| crystal | symmetry | functional | result |
|---|---|---|---|
| cadmium mercury telluride Cd3HgTe4 | Amm2 | DFT-r2SCAN | highest zone-centre vibration of the computed cell 151.3 cm⁻¹; energy of mixing from CdTe and HgTe in the P42/mnm structure 3.423 meV/atom |
| Br2 Cl1 Cs4 F4 I1 | Amm2 | DFT-r2SCAN | highest zone-centre vibration of the computed cell 337.4 cm⁻¹; energy of mixing from Cs2BrClF2 and Cs2BrIF2 in the I4mm structure 5.602 meV/atom |